Calculated properties

LDA gives a 2D form of ordered HfS0.5Se1.5 (space group #31) (3-layer) (remark: doubtful) an IP of 5.71 eV.
mTASK gives the (010) surface of BiY2SbO8 (space group #65) (7.2 Å slab) an IP of 7.40 eV.
r2SCAN gives the (11-20) surface of Bi2CaO6 (space group #162) (8.3 Å slab) an IP of 7.43 eV.
HSE06+D3 gives a 2D form of Sb2SSe2 (space group #160) (3-layer) (remark: doubtful) an IP of 6.08 eV.
HSE12 predicts that the (11-20) surface of Al5PAsSb3 (space group #160) (8.4 Å slab) has an IP of 5.62 eV.
r2SCAN+D3(BJ)-ATM predicts that the (10-10) surface of GaAl2P3 (space group P31m) (11.6 Å film) has an IP of 5.89 eV.
r2SCAN+SOC predicts that the (010) surface of CsHIF7 (space group #2) (15.5 Å slab) has an IP of 8.43 eV.
HSEsol predicts that the (100) surface of Al4InAs3Sb2 (space group #5) (4.7 Å slab) has an IP of 5.13 eV.
sX-LDA gives a sheet of SnPt2O6 an IP of 9.08 eV.
LDA gives the (11-20) surface of Zn2CdMgTe4 (space group #156) (8.8 Å slab) an IP of 5.67 eV.
r2SCAN predicts that a (100) film of CsVS3 (about 10 Å thick (on the ordered crystal's own axes)) (remark: doubtful) has an IP of 4.16 eV.
PBEsol gives the (101) surface of NaAlPo2 (space group I4/mcm) (5.3 Å film) an IP of 4.65 eV.